Computed values

Compound & Space group & Case & Theory & Remark & Result \\
\hline
Tl2Al2P2SbAs & Pm & - & r2SCAN & - & DOS near E_F (about ±0.4 eV) 0.088 states/eV per atom; formation energy referenced to the P3m1 phases of TlAlPAs and TlAlPSb 6.884 meV atom⁻¹ \\
V2CN & P4/mmm & - & LDA & - & DOS near E_F (about ±0.4 eV) 0.672 states/eV per atom \\
PdSe2 & Pa-3 & As substituting for Se, 1 in 16 & rVV10 & - & DOS near E_F (about ±0.4 eV) 0.547 states/eV per atom \\
WMoP2As2 & Cm & Te substituting for As (5-fold site), 25% Te & rSCAN & - & DOS near E_F (about ±0.4 eV) 0.292 states/eV per atom \\
Y3Sc3FeSbP & Pm & - & AM05 & - & DOS near E_F (about ±0.4 eV) 1.010 states/eV per atom \\
CoNiPd2Si8 & Pmmm & - & LAK & - & DOS near E_F (about ±0.4 eV) 0.224 states/eV per atom \\
rock-salt europium monosulfide & - & Sb dopant on a S site (SbS), Sb doping level: 12.5% & PBE & - & DOS near E_F (about ±0.4 eV) 0.928 states/eV per atom; near-E_F spin polarization 89.67 %; total magnetic moment per cell 54.98 μ_B; highest spin magnetic moment among all atomic sites 6.558 μ_B \\
CuAl3 & P4/mmm & neutral antisite Al on the Cu sublattice (AlCu), simulation box of 32 atoms & r2SCAN+D3(BJ) & doubtful & DOS near E_F (about ±0.4 eV) 0.327 states/eV per atom \\
NbWSi4 & C2/m & - & PBE & - & DOS near E_F (about ±0.4 eV) 0.262 states/eV per atom \\
Hf3ZrTi2N6 & P-1 & neutral vacancy on the Ti sublattice (VTi), simulation box of 24 atoms & r2SCAN & - & DOS near E_F (about ±0.4 eV) 0.291 states/eV per atom \\
Au2Bi & Fd-3m & - & PBE & doubtful & DOS near E_F (about ±0.4 eV) 0.232 states/eV per atom \\
Au3CuSn4 & P-3m1 & - & r2SCAN & - & DOS near E_F (about ±0.4 eV) 0.308 states/eV per atom \\
Nb2W2Se5Te3 & P3m1 & - & r2SCAN & - & DOS near E_F (about ±0.4 eV) 0.408 states/eV per atom \\
Fe2MnPtNi4 & Pmm2 & - & PBEsol & - & DOS near E_F (about ±0.4 eV) 1.049 states/eV per atom; near-E_F spin polarization -26.44 %; highest spin magnetic moment among all atomic sites 3.045 μ_B \\
FeB-type titanium monoboride & - & - & r2SCAN+SOC & - & DOS near E_F (about ±0.4 eV) 0.486 states/eV per atom \\
OsSe2 & Pa-3 & - & PBEsol & doubtful & DOS near E_F (about ±0.4 eV) 0.084 states/eV per atom \\